Simulation summary

We ran LAK on tetragonal Mg2YFe2 (space group I4/mmm) and found that its net magnetic moment μ is 0.87 μ_B/atom. When orthorhombic MgLaPdSi2 (space group F222) is calculated with DFT-HSE06, the average DOS within approximately ±0.4 eV of the Fermi level is 0.215 states/eV per atom.